Computed values

## Hg2GeSiAs4 (P1, #1)
DFT-r2SCAN results
calculated band gap: 0.00 eV

## Pb2ZnSnS4 (R-3m)
DFT (LDA) results
calculated band gap: 0.00 eV